Calculated properties

crystal	space group	method	theoretical band gap Eg [eV]
GeSi₅N₈	F4̄3m	revPBE	3.56